Simulation summary

Compound; Space group; System; Functional; V/N [Å³/atom]
Mn6Zn2CSe; P4/mmm; -; MACE-MPA-0 (machine-learned potential); 14
Hg5Se2Te3; C2; -3% biaxial strain in the (001) plane; Stillinger-Weber (force field); 31
Ag3CuAl8; C222; -; r2SCAN; 17
CuPt-ordered Ga2PAs; -; +1.5% uniaxial strain along [0001]; MACE-MPA-0 (machine-learned potential); 22